First-principles data

crystal  system  functional  remark  electron affinity [eV]
Pt4S4Te3Se  two-dimensional (2D) nanosheet  DFT (PBEsol)  doubtful  5.22